When an O atom (bonded to 1 In, 1 Ga and 1 Zn; 3.31 Å from the defect) at interstitial H (charge -1; as H on metal; nearest metals Ga at 1.6 Å, Ga at 2.0 Å, In at 2.6 Å, Zn at 3.5 Å and Zn at 3.5 Å) in a-InGaZnO4 (cooling rate 270 K/ps) is calculated with HSE06 on r2SCAN geometries (remark: such values missed their lab check; a learned potential made the glass; usually not the lowest form at this charge), the ¹⁷O quadrupole coupling C_Q (eQV_zz/h) is -4.50 MHz.